Computed values

Formula, Symmetry, System, Functional, Net spin moment of the cell [μB], Largest spin moment on one atom [μB]
Rb3NiF7, P4/mbm, "neutral Rb vacancy (10-fold site), 44-atom cell", DFT-PBEsol, 1, 0.237